amorphous InGaZnO4, O atom (bonded to 1 In, 1 Ga and 1 Zn; 2.95 Å from the defect) at an O vacancy holding one H (charge +1; as H on metal; the missing O was bonded to 1 In, 1 Ga and 2 Zn; nearest metals Ga at 1.9 Å, Zn at 2.3 Å, Zn at 2.4 Å, In at 2.5 Å and Zn at 3.2 Å) | DFT (r2SCAN) (remark: such values missed their lab check; a learned potential made the glass) | quadrupole coupling C_Q of ¹⁷O: 5.46 MHz | field-gradient asymmetry η: 0.24